compound	symmetry	case	method	calculated direct band gap [eV]
NaAuF4	I4/mcm	+2% biaxial strain in the (110) plane	DFT (PBEsol)	1.809